Task: estimate the r2SCAN+rVV10 result for Ga4SnO8 (C2/m).
Answer: bulk modulus B 166 GPa

Task: estimate the r²SCAN result for Sb3Se4 (R-3m).
Answer: principal plasma energy ratio ħω_p,mid/ħω_p,max 1, solar-weighted absorptance of a planar surface 39 %, luminous transmittance in daylight (10 nm film) 9 %, −ε′/ε″ (633 nm) 0.00, reflectance at 633 nm 63 % and polarization contrast in reflectance at 633 nm 4 points